Calculated properties

- bond-breaking step CH₃CH₂OH* → CH₃CHOH* + hydrogen adatom on iridium (111) with a preadsorbed CH₂CHCH₂ density of 2.9 nm⁻², 1.03 nm² cell: rev-vdW-DF2 (remark: not checked against measurements) reaction energy E_rxn, non-interacting separate adsorbates -0.24 eV